Simulation summary

Compound & System & Functional & Remark & Ir 4f7/2 core-level binding energy (CLBE, Fermi-level reference, aligned to one measured peak) [eV] & ΔBE(Ir 4f7/2) vs. the substrate peak [eV] \\
\hline
p(2×2)-O/Ir(111) (0.25 ML, fcc hollow) & surface Ir atom (bonded to O and 9 Ir, and to O of the adsorbate; 1.1 Å below the adsorbate-free surface's top heavy atom; one of 2 alike) beside intact adsorbed O3, coverage 0.98 per nm² & PBEsol ΔSCF on r2SCAN+rVV10 geometries & at best metastable, as a reacted form is lower & 60.98 & 0.17 \\